- monoclinic ZrO2, substitutional chromium impurity at the zirconium site, charge 0, spin 1, about C1 symmetry, nucleus: Zr with 7 O at 2.04 to 2.28 Å, 3.1 Å from the atom with the most spin: PBEsol on HSE06 geometries (remark: hardly checked against measurements for such a metal; the isotropic part is numerically unsure by about 3 MHz; the isotropic part lacks core polarization) isotropic ⁹¹Zr hyperfine coupling a -11.7 MHz
- HfZrO4 in Pc, substitutional fluorine impurity at the oxygen site adjacent to a substitutional nitrogen impurity at the oxygen site, polar orthorhombic phase, Hf and Zr in alternate (001) planes, charge -1, spin 1/2, on the O site with 1 Hf and 2 Zr at a mean 2.11 Å and the O site with 2 Hf and 2 Zr at a mean 2.19 Å, about C1 symmetry, nucleus: Zr with 6 O at 2.11 to 2.41 Å and 1 F at 2.17 Å, with the most spin: r2SCAN on HSE06 geometries (remark: hardly checked against measurements for such a metal; much of the isotropic part may be the PAW potential's error; the isotropic part is numerically unsure by about 3 MHz; the orbital term is left out, and may be large; the isotropic part lacks core polarization; in a test radical the isotropic part was over 25% off the all-electron value) isotropic ⁹¹Zr hyperfine coupling a 70.0 MHz